1. tetragonal ordered Hf$_{0.8}$Ti$_{0.2}$N [I4/m, no. 87], (001)-oriented surface, 6.7 Å thick: r²SCAN surface energy 1.58 J/m²
2. monoclinic Au$_{2}$Zn$_{2}$Al [P2/c, no. 13], neutral aluminum-on-zinc antisite (AlZn) (12-fold site), 30-site supercell: r²SCAN near-Fermi-level density of states (DOS, window half-width ≈ 0.4 eV) 0.262 states/eV per atom
3. monoclinic YIn$_{2}$SnSe$_{4}$ [P2/m, no. 10], neutral tin-on-indium antisite (SnIn) (site 1 of 2), 32-site supercell: PBEsol near-Fermi-level density of states (DOS, window half-width ≈ 0.4 eV) 0.276 states/eV per atom
4. tetragonal RhCoP [P4/nmm, no. 129], (101)-oriented surface, 9.0 Å thick: HSE06 (remark: doubtful: it includes the strain energy of another functional's geometry) surface energy 1.08 J/m²
5. monoclinic InAl$_{2}$N$_{2}$P [Cm, no. 8], neutral vacant phosphorus site (VP) (next to 4 Al), 36-atom supercell, elemental reference states: PET-OMat-S (machine-learned potential) E$_{f}$ 2.65 eV
6. tetragonal TaNi$_{2}$Al$_{5}$ [I4/mmm, no. 139], (100)-oriented surface, 9.8 Å thick: PET-OMat-S (machine-learned potential) surface energy 1.73 J/m²
7. BeZn2SSe2 [Imm2], (100) surface, 7.6 Å film: HLE17 electron affinity 4.10 eV
8. monoclinic Hf$_{3}$Pt$_{2}$Se$_{10}$ [C2/m, no. 12], iodine-on-selenium substitution (ISe) (site 5 of 5), x_I = 5%: r²SCAN+rVV10 (remark: doubtful: the cells may differ in a second way, such as a distortion that only some of them made, so their differences needn't come from the stated change) theoretical widest DOS gap near the Fermi level E$_{F}$ 0.215 eV
9. hexagonal TaNbInC [P$\bar{6}$m2, no. 187], (11$\bar{2}$0)-oriented surface, 6.3 Å thick: HSE06 near-Fermi-level density of states (DOS, window half-width ≈ 0.2 eV) 0.395 states/eV per atom
10. cubic BeHg$_{3}$Te$_{4}$ [P$\bar{4}$3m, no. 215]: WC (remark: doubtful: it includes the strain energy of another functional's geometry) formation enthalpy -0.18 eV per atom
11. KMgCl3 [P4/mbm], Te substituting for Cl (4-fold site), 1 in 24: OFR2 theoretical widest DOS gap near the Fermi level E$_{F}$ 2.614 eV, theoretical electronic gap between occupied and empty levels 0.543 eV
12. NbCrTe5 [P21/m], (010) surface, 9.6 Å film: TM near-Fermi-level density of states (DOS, window half-width ≈ 0.2 eV) 0.429 states/eV per atom, spin polarization near the Fermi level 52.01 %, highest spin magnetic moment among all atomic sites 3.139 Bohr magnetons
13. tetragonal Ta$_{8}$Sn [I4/mmm, no. 139], (110)-oriented surface, 20.8 Å thick: r²SCAN surface energy 3.01 J/m²
14. Zr5Rh2Pt [Fmmm], neutral Pt-on-Zr antisite (15-fold site), 32-atom cell: HSE06 near-Fermi-level density of states (DOS, window half-width ≈ 0.4 eV) 0.713 states/eV per atom
15. tetragonal Rb$_{2}$TeBr$_{4}$I$_{2}$ [I4/m, no. 87], (101)-oriented surface, 12.7 Å thick: PBEsol surface energy 0.06 J/m²
16. triclinic ZnPS$_{3}$ [P$\bar{1}$, no. 2], two-dimensional structure, thickness 1 layer: HSE06+D3 E$_{vac}$ − E$_{VBM}$ 7.12 eV